| formula | system | functional | remark | initial-state Zn 1s binding-energy shift (relative to its element's mean in the defect-free film) [eV] |
|---|---|---|---|---|
| a-In–Ga–Zn–O with cation ratio In:Ga:Zn = 5:1:6 | Zn atom (neighbours O at 1.93, 1.96, 1.97 and 2.01 Å; nearest metal Zn at 2.73 Å), pristine structure from quench run 1 | r2SCAN | not checked against measurements; a learned potential made the glass | -0.08 |